Computed values

| Crystal | Symmetry | System | Functional | Remark | ΔH_f [eV atom⁻¹] | expt. |
|---|---|---|---|---|---|---|
| hexagonal NbSn2 | P6_422 | - | MACE-MPA-0 (machine-learned potential) | - | -0.09 | - |
| orthorhombic Ni2MnFe | Pmmm | - | mBEEF | doubtful: it includes the strain energy of another functional's geometry | -0.08 | - |
| B6P | R-3m | - | r2SCAN meta-GGA | - | -0.33 | formation enthalpy = -129.7 kJ/mol (298 K, from white phosphorus; uncertainty up to 25 kcal/mol; assumed Debye temperature used, vapour equilibrium) |
| monoclinic HfNbCrN3 | C2/m | - | MS-PBEl | not the ground state; doubtful: it includes the strain energy of another functional's geometry | -1.01 | - |
| monoclinic Mo4Pd4AgAu3 | C2 | - | PET-OMat-S (machine-learned potential) | - | 0.09 | - |
| monoclinic Ag2ZnSiS2Te2 | C2 | - | WC | doubtful: it includes the strain energy of another functional's geometry | -0.26 | - |
| orthorhombic Ge3O4 | Pbam | - | HSE06 hybrid DFT | doubtful: it includes the strain energy of another functional's geometry | -1.32 | - |
| tetragonal Hf6ZrTiAs2 | P4/mmm | - | HSE06 hybrid DFT | - | 0.06 | - |
| tetragonal Ta5Cu | P4/mmm | - | SevenNet-l3i5 (machine-learned potential) | - | 0.01 | - |
| SnCdZn2O4 | P3m1 | - | r2SCAN meta-GGA | - | -1.28 | - |
| SnSiC2 | R3m | - | HSE06 hybrid DFT | doubtful: it includes the strain energy of another functional's geometry | 0.92 | - |
| monoclinic ZrPdGe4 | P2/m | - | PET-OMat-S (machine-learned potential) | - | -0.12 | - |
| CSe2 | Cmce | - | PET-OMat-S (machine-learned potential) | doubtful: it includes the strain energy of another functional's geometry | 0.66 | - |
| trigonal W2MoSe2Te4 | P3m1 | - | OFR2 | doubtful: it includes the strain energy of another functional's geometry | -0.28 | - |
| orthorhombic V4CoNi3Si4 | Pmm2 | - | vdW-DF2 | doubtful: it includes the strain energy of another functional's geometry | -0.05 | - |
| trigonal CaYCu2Sn2 | P-3m1 | - | PET-MAD-S 1.6 (machine-learned potential) | - | -0.56 | - |
| triclinic ZrVMo2N4 | P-1 | - | DFT (PBEsol) | - | -0.97 | - |
| B20 RuGe | - | - | MACE-MPA-0 (machine-learned potential) | - | -0.29 | - |
| rhombohedral SnIn2Se4 | R-3m | ordered, space group R-3m, 20% unlike pairs | rev-vdW-DF2 | - | -0.47 | - |
| tetragonal Ba3CaAg4Se2Te2F4 | I4mm | - | HSE06 hybrid DFT | - | -2.15 | - |
| tetragonal KMnOSe | P4/nmm | - | DFT (PBEsol) | not the ground state | -0.69 | - |
| tetragonal Zr2TiCu3 | P4/mmm | - | HSE06 hybrid DFT | - | -0.08 | - |
| tetragonal Zn2SnMg2Se5 | I4mm | - | HSE06 hybrid DFT | doubtful: it includes the strain energy of another functional's geometry | -0.80 | - |
| orthorhombic Ti3Pt3Ge2Si | Imm2 | - | r²SCAN+rVV10 | doubtful: it includes the strain energy of another functional's geometry | -1.01 | - |